DFT results

TiSe (titanium selenide) (space group No. 194) by DFT (r2SCAN) (remark: doubtful: it includes the strain energy of another functional's geometry) => formation enthalpy -1.2 eV per atom; vs experiment: TiSe (phase not stated): formation enthalpy -222 kJ/mol (298.15 K, provisional value, uncertainty 42 kJ/mol, phase homogeneity range uncertain, calorimetry)
intermetallic Ag3In2Sn (space group No. 123), +2.25% uniaxial deformation along [100], cell otherwise fixed by DFT-LDA (remark: doubtful) => mean density of states in a window of roughly ±0.2 eV centred on E_F 0.370 states/eV per atom, strain-induced change in total energy 3.128 meV atom⁻¹
α-B (space group R-3m), +1.5% uniaxial strain along [1-100] by DFT (PBEsol) => strain-induced change in total energy 2.103 meV atom⁻¹, uniaxial tensile stress (negative in compression) 6.393 GPa
Ti2Nb2MoC5 (space group R-3m) by DFT (PBE) => mass per unit volume 6.809 g/cc, average nearest-neighbour interatomic distance 2.195 angstrom, unit cell dimension a 3.118 angstrom, lattice parameter c 38.02 angstrom, mean Ti-site bond distance (CN = 6) 2.190 angstrom
ordered Cd0.5Zn0.5Ga2O4 (space group No. 216) by MACE-MPA-0+D3(BJ) (machine-learned potential) => aggregate compressional wave velocity V_P 6.282 km s⁻¹, polycrystalline transverse sound velocity 3.112 km s⁻¹, Debye temperature from elastic wave velocities 465.6 K
Cd2CaN2 (space group I4/mmm) by DFT (PBEsol) => atomic volume 16 Å³ per atom
PdPtGe2 (space group Pmn21), on the lattice of PdNiGe2 by rSCAN => calculated E_g 0.0 eV
W4S5Se3 (space group Pm), +3% biaxial strain in the (001) plane, other dimensions held by r²SCAN+D3(BJ) => average nearest-neighbour interatomic distance 2.455 angstrom, minimum first-shell coordination distance d_min of Se 2.543 angstrom, d_max from Se to its first coordination shell 2.555 angstrom
TiNbN2 (titanium niobium nitride) (space group No. 123), (001) biaxial strain, ε = +0.75% by PET-MAD-S 1.6 (machine-learned potential) => atomic volume 10 Å³ per atom
ordered In0.5Ga0.5P0.5As0.5 (space group No. 160), (0001) biaxial strain, ε = +2.4% by DFT-LDA => lowest optical phonon frequency at Γ (imaginary shown as negative) 53.75 1/cm
ordered Mg0.5Zn0.5Al2O4 (space group No. 216) by DFT (PBEsol) => formation enthalpy -2.8 eV per atom
intermetallic Fe3Ir4In (space group No. 47) by DFT (PBEsol) => magnetization M 1.5 μB per atom
ordered Ga0.75Al0.25As (space group No. 156) by PET-OMAD-S (machine-learned potential) (remark: without LO-TO splitting) => highest phonon wavenumber at q = 0 (without LO–TO splitting) 357 1/cm
CuGaSe2 (copper gallium selenide) (space group No. 194), (0001) biaxial strain, ε = -3% by DFT (PBEsol) => strain-induced change in total energy 13.47 meV atom⁻¹, mean biaxial stress (tension positive) -3.320 GPa
B2 AuZn (space group No. 221), (001) biaxial strain, ε = -1.2% by DFT (PBEsol) => lowest optical phonon frequency at Γ (imaginary shown as negative) 142.4 1/cm
WSSe (space group P-6m2) by PBE+D3(BJ) => atomic volume 19 Å³ per atom
C2PbSi (space group No. 156), at the lattice parameters of SnSiC2 by DFT (PBE) => CBM effective mass 0.44 m_e
ZnTe (space group P6422) by DFT (PBE) => bulk modulus K 48 GPa; vs experiment: ZnTe (F-43m): bulk modulus 50.9 GPa
GeMo2Si5V (space group No. 107) by DFT (PBE) => mass per unit volume 6.159 g/cc, average nearest-neighbour interatomic distance 2.600 angstrom, unit cell dimension a 3.211 angstrom, lattice parameter c 23.84 angstrom, mean Mo-site bond distance (CN = 10) 2.632 angstrom
ordered CsSrCl1.5I1.5 (space group No. 115) by DFT (PBEsol) => CBM effective mass 0.35 m_e
SrV2C2 (strontium vanadium carbide) (space group No. 99), alternating spin-up and spin-down (100) planes by DFT (PBE) => atomic volume 17 Å³ per atom
BaPdF4 (space group I4/mcm), -2.25% biaxial strain in the (110) plane by DFT (PBE) => unit cell dimension a 6.283 angstrom, lattice parameter c 10.77 angstrom, mass per unit volume 5.002 g/cc, average nearest-neighbour interatomic distance 2.106 angstrom, minimum first-shell coordination distance d_min of Pd 1.991 angstrom, d_max from Pd to its first coordination shell 1.995 angstrom; vs experiment: unstrained BaPdF4 (KBrF4 type, I4/mcm): a = 6.12, c = 10.981 Å, density 5.17 g/cm³ (pycnometry)
Al5AsInN5 (space group No. 156) by DFT (PBEsol) => bulk modulus K 138 GPa
intermetallic Ag2NiSn (space group No. 6), (001) biaxial strain, ε = +3.6% by DFT (PBE) => d_max from Sn to its first coordination shell 3.411 angstrom, strain perpendicular to the (001) plane -3.502 %